Simulation summary

According to PET-OMat-S (machine-learned potential), V2AlZn2 [P1] (remark: doubtful: the cell and its end members may not have kept one structure) has a ΔH_mix relative to V2Al3 (C2/m) and V2Zn3 (C2/m) of 18.32 meV per atom.